Simulation summary

## Zn4Si (I-42m)
r²SCAN results
ρ$_{0}$ × λ (∥ c): 11.38 10⁻¹⁶ Ω m²

## orthorhombic Mg$_{3}$Se$_{2}$Te (Imm2)
PBEsol results
lowest zone-centre optic mode frequency (negative when imaginary): 55.84 cm⁻¹

## monoclinic Mo$_{3}$Cu (P2/m), on the lattice of Mo3Ag
HSE06 results
remark: without LO-TO splitting
highest phonon wavenumber at q = 0 (without LO–TO splitting): 210 cm⁻¹

## hexagonal TiSTe (P6$_{3}$mc)
rev-vdW-DF2 results
remark: without LO-TO splitting
highest phonon wavenumber at q = 0 (without LO–TO splitting): 346 cm⁻¹

## Hf5Pd3 (P4/mmm)
PBEsol+SOC results
computed VBM–CBM gap: 0.00 eV

## LiNbO3-type ZnTiO$_{3}$ (R3c)
PBEsol results
remark: without LO-TO splitting
highest phonon wavenumber at q = 0 (without LO–TO splitting): 767 cm⁻¹

## GaAlSeS (P3m1), -3% biaxial strain in the (0001) plane, other dimensions held
GW (G₀W₀@r2SCAN) results
computed VBM–CBM gap: 2.37 eV

## rhombohedral KY$_{2}$FeO$_{6}$ (R$\bar{3}$)
CHGNet 0.3.0+D3(BJ) (machine-learned potential) results
lowest zone-centre optic mode frequency (negative when imaginary): 85.31 cm⁻¹

## YScN2 (P3m1)
optB88-vdW results
remark: doubtful: the gap is so narrow that the bands may be crossed or inverted
computed VBM–CBM gap: 0.08 eV

## rhombohedral ordered Mg$_{0.5}$Cd$_{0.25}$Zn$_{0.25}$S (R3m)
PBEsol results
lowest zone-centre optic mode frequency (negative when imaginary): 68.13 cm⁻¹
mean κ$_{lat}$ (T = 300 K): 1.466 W/(m K)
κ$_{L}$ (⊥ c, 300 K): 1.572 W/(m K)
average lattice thermal conductivity of the isotopically pure crystal at 300 K: 1.470 W/(m K)

## tetragonal LaRhAl$_{5}$ (P4/mmm)
PBEsol results
density of states N(E) averaged over approximately E$_{F}$ ± 0.2 eV: 0.256 states/eV per atom
Hill-averaged shear modulus G$_{H}$: 64.06 GPa
Young's modulus E in the Hill approximation: 156.2 GPa
elastic modulus C$_{11}$: 184.8 GPa
elastic modulus C$_{12}$: 43.12 GPa
elastic modulus C$_{13}$: 46.57 GPa

## monoclinic MgTl$_{2}$Cl$_{4}$ (C2/m)
PET-OMat-S (machine-learned potential) results
ΔE$_{f}$: -1.53 eV per atom